r2SCAN+rVV10 gives the band of the O-H stretch of weakly hydrogen-bonded OH bonded to Si (the higher in wavenumber of 2 such; one mode per cell) at the reacting site before the step O-HfI3* + H2S → O-HfI2(SH)* + HI (earlier: HfI4 binds at O-H and loses I as HI) on low-cristobalite SiO2(101) (single-silanol coverage: 4.9 nm⁻²) (1.6 nm² cell) (remark: not checked against measurements) an infrared intensity (per cell, field normal to the surface) of 2.4 km/mol.
r2SCAN+rVV10 predicts that the band of the umbrella of CH3 bonded to C (one mode per cell) at the reacting site before the step Et* → CH2=CH2* + H* (earlier: Et is adsorbed alone) on bare Ru(0001) (1.0 nm² cell) (remark: not checked against measurements) has an infrared intensity (per cell, field normal to the surface) of 0.4 km/mol.
rev-vdW-DF2 gives the band of the rock of CH3 bonded to Si (the highest in wavenumber of 3 such; 3 modes per cell) at the reacting site after the step SiMe3(NMe2) → SiMe3* + NMe2* on bare Au(111) (1.2 nm² cell) (remark: not checked against measurements; the real surface's full reconstruction is left out; the product may have lower forms) an infrared intensity (per cell, field normal to the surface) of 68 km/mol.
DFT-PBEsol gives the band of the antisymmetric Hf-O stretch of O bonded to three Hf (mixed with the antisymmetric Hf-O stretch of O bonded to two Hf; skeletal bend at Hf bonded to seven O; one mode per cell) at the reacting site after the step HfCl3* → HfCl2* + Cl* (earlier: HfCl4 dissociates at its bond to Cl) on (-111)-oriented monoclinic HfO2 with a bare surface (1.3 nm² cell) (remark: not checked against measurements; the product may have lower forms; less sure, as it couples to atoms that were held) an infrared intensity (per cell, field normal to the surface) of 3.2 km/mol.